Computed values

r2SCAN gives Nb substituting for Al (site 2 of 2) in CaAl2O4 in P21/m (1 in 8) a M_tot per cell of 2 Bohr magnetons.